PBEsol ΔSCF on HSE06 geometries predicts that an O atom (bonded to 4 Al at 1.82 to 2.04 Å; 4.3 Å from the defect's centre; 5.4 Å into the amorphous Al2O3 from the interface) at an O vacancy (charge +2; 3.7 Å into the amorphous Al2O3 from the interface) in a stack of amorphous Al2O3 on amorphous SiO2 (remark: atoms' shifts narrowly missed their lab check; one small model of the interface; includes a wider rearrangement of the stack) has a change in the same atom's O 1s binding energy on introducing the defect of 1.33 eV, an initial-state part of the defect-induced O 1s BE shift (same atom, with vs. without the defect) of 1.47 eV and a core-hole screening contribution to the O 1s shift with respect to the same atom in the absence of the defect of -0.14 eV. r²SCAN + Kubo-Greenwood on PBEsol geometries gives randomly placed Ta atoms on Ti sites in TiN (space group Fm-3m) (2.9 per 100 lattice sites, or 6% of the Ti sites, atoms at rest, averaged over directions) (remark: the extrapolation to zero broadening is over 20% unsure; spin-orbit coupling, which is left out, could raise it) a ρ_res of 1.5 μΩ-cm and a residual electrical resistivity normalized by defect concentration of 0.52 μΩ cm per % of sites.